First-principles data

Task: estimate the r2SCAN meta-GGA result for Dy2Ni3P3O (P4/nmm) (remark: 4f moments left out).
Answer: total magnetic moment per atom 0.0 μB/atom

Task: estimate the r2SCAN meta-GGA result for KCaWReO8 (P2/c).
Answer: total magnetic moment per atom 0.0 μB/atom

Q: What does r2SCAN meta-GGA give for CuAlTeS (Cc)?
A: The total magnetic moment per atom is 0.0 μB/atom.

Task: estimate the DFT (PBEsol) result for ScPd2Ge (Fm-3m).
Answer: total magnetic moment per atom 0.0 μB/atom

Q: What does DFT (PBEsol) give for ThBiSb (I4/mmm)?
A: The total magnetic moment per atom is 0.0 μB/atom.

Q: What does r2SCAN+rVV10 give for ordered Hg0.25Cd0.75Se (P-43m)?
A: The total magnetic moment per atom is 0.0 μB/atom.

Q: What does r2SCAN+rVV10 give for CaHfS3 (Pnma)?
A: The total magnetic moment per atom is 0.0 μB/atom.

Q: What does r2SCAN+rVV10 give for Sn2TaSe2 (Fmm2)?
A: The total magnetic moment per atom is 0.0 μB/atom.

Q: What does r2SCAN meta-GGA give for Ba4MnNb3O12 (Im-3m)?
A: The total magnetic moment per atom is 0.2 μB/atom.

Q: What does HSEsol give for Rh2SiAsPTe (P21)?
A: The total magnetic moment per atom is 0.0 μB/atom.

Q: What does r2SCAN+rVV10 give for Sb2S5 (P21)?
A: The total magnetic moment per atom is 0.0 μB/atom.

Task: estimate the DFT (PBEsol) result for Ti3Se (I-4).
Answer: total magnetic moment per atom 0.0 μB/atom

Task: estimate the r2SCAN meta-GGA result for IrZnAs (C2/m).
Answer: total magnetic moment per atom 0.0 μB/atom

Q: What does r2SCAN meta-GGA give for oldhamite (CaS)?
A: The total magnetic moment per atom is 0.0 μB/atom.

Task: estimate the DFT (PBEsol) result for LiCu2As (F-43m).
Answer: total magnetic moment per atom 0.0 μB/atom

Q: What does DFT (PBEsol) give for LaIr2CdBi2 (P-4m2)?
A: The total magnetic moment per atom is 0.0 μB/atom.

Q: What does r2SCAN+rVV10 give for beta-HgS (F-43m)?
A: The total magnetic moment per atom is 0.0 μB/atom.

Q: What does r2SCAN meta-GGA give for NiAlSi (P4/nmm)?
A: The total magnetic moment per atom is 0.0 μB/atom.

Task: estimate the r2SCAN meta-GGA result for YThB5 (Pc).
Answer: total magnetic moment per atom 0.0 μB/atom

Task: estimate the r2SCAN meta-GGA result for Nb7MoC8 (Fm-3m).
Answer: total magnetic moment per atom 0.0 μB/atom

Task: estimate the optB86b-vdW result for Li3Ir (Fm-3m).
Answer: total magnetic moment per atom 0.0 μB/atom

Q: What does r2SCAN meta-GGA give for Lu4TiSn3O14 (R-3m)?
A: The total magnetic moment per atom is 0.0 μB/atom.

Q: What does r2SCAN meta-GGA give for half-Heusler ScPtSb?
A: The total magnetic moment per atom is 0.0 μB/atom.

Task: estimate the HSE06 hybrid DFT result for W2Be2SiC4 (P3m1).
Answer: total magnetic moment per atom 0.0 μB/atom

Task: estimate the r2SCAN meta-GGA result for La3AlO6 (Cmc21).
Answer: total magnetic moment per atom 0.0 μB/atom

Task: estimate the r2SCAN+rVV10 result for ordered Hg0.25Cd0.5Zn0.25Se (I-42m).
Answer: total magnetic moment per atom 0.0 μB/atom

Task: estimate the r2SCAN meta-GGA result for La3YSn4O14 (R-3m).
Answer: total magnetic moment per atom 0.0 μB/atom

Q: What does r2SCAN+rVV10 give for hexagonal antiperovskite Ba3SbN (P63/mmc)?
A: The total magnetic moment per atom is 0.0 μB/atom.

Q: What does r2SCAN+rVV10 give for La8Mg2P3S6 (P2/m)?
A: The total magnetic moment per atom is 0.0 μB/atom.

Q: What does r2SCAN meta-GGA give for Tl3VSe4 (I-43m)?
A: The total magnetic moment per atom is 0.0 μB/atom.

Q: What does r2SCAN meta-GGA give for RaPbO3 (Pm-3m)?
A: The total magnetic moment per atom is 0.0 μB/atom.

Q: What does rev-vdW-DF2 give for CaBi (Fm-3m)?
A: The total magnetic moment per atom is 0.0 μB/atom.